Calculated properties

Within harmonic transition-state theory on optB88-vdW//rev-vdW-DF2, the reaction CH3C(C)CHC(C)CH3* → CH3C(C)CH* + CH3CC* on Ru(0001) precovered with 2.0 CN per nm² (1.02 nm² cell) (remark: the same calculation in rev-vdW-DF2 missed its lab check on clean surfaces' barriers) is found to have a 200 °C forward rate constant, log10(k/s⁻¹) of -2.2, a 300 °C forward rate constant, log10(k/s⁻¹) of 0.5, a 400 °C forward rate constant, log10(k/s⁻¹) of 2.5 and a lg(k_rev/s⁻¹) at 300 °C, site-normalised, unit coverages of 3.9.
Within harmonic transition-state theory on r2SCAN+rVV10//rev-vdW-DF2, the reaction Mo(acac)* → Mo(CH3C(O)CHC(CH2)O)* + H* on Mo(111) (acac: acetylacetonate) (remark: the same calculation in rev-vdW-DF2 missed its lab check on barriers) is found to have a 200 °C forward rate constant, log10(k/s⁻¹) of 9.3, a 300 °C forward rate constant, log10(k/s⁻¹) of 9.9, a 400 °C forward rate constant, log10(k/s⁻¹) of 10.3 and a lg(k_rev/s⁻¹) at 300 °C, site-normalised, unit coverages of 2.9.